DFT results

a-Si2N2O (NH2: 1.7 nm⁻², OH: 3.4 nm⁻², NH: 3.4 nm⁻²), reaction O-H* + Hf(OtBu)4 → O-Hf(OtBu)3* + tBuOH (Hf(OtBu)4 = tetrakis(tert-butoxo)hafnium), 1.18 nm² cell
functional: r2SCAN+rVV10
remark: crowded by its periodic images; one patch of a glass that a learned potential made; the slab has a lower form
Bader partial charge on the reacting H atom in the transition-state structure: 0.62 e
Bader partial charge on the reacting Hf atom in the transition-state structure: 2.67 e